formula	symmetry	method	result
HgP2	Pna21, no. 33	r2SCAN	stiffness coefficient c11 110 GPa; stiffness coefficient c12 48.5 GPa; stiffness coefficient c13 44.6 GPa; stiffness coefficient c22 87.8 GPa; stiffness coefficient c23 44.2 GPa; stiffness coefficient c33 93.5 GPa
CuPt2Ba	R-3m, no. 166	r2SCAN	mean atoms-in-molecules (AIM) charge on Ba 1.34 e; mean atoms-in-molecules (AIM) charge on Pt -0.74 e; mean atoms-in-molecules (AIM) charge on Cu 0.13 e
C12H10CdN2O8	P2/c, no. 13	r2SCAN+rVV10 shifted to the HSE06 gap	static refractive index n(0) 1.83; optical dielectric constant 3.34; refractive index at a wavelength of 589 nm 1.89; Δn(λ → ∞) 0.308; optical birefringence at 589 nm 0.355; Vd 15
ZnNiMnTe3	P21/m	r2SCAN+rVV10	Zn 3d PDOS at EF (states/eV/Zn atom) 0.007; Ni 3d PDOS at EF (states/eV/Ni atom) 0.69; Mn 3d PDOS at EF (states/eV/Mn atom) 0.17; Te 5s PDOS at EF (states/eV/Te atom) 0.006; Te 5p PDOS at EF (states/eV/Te atom) 0.37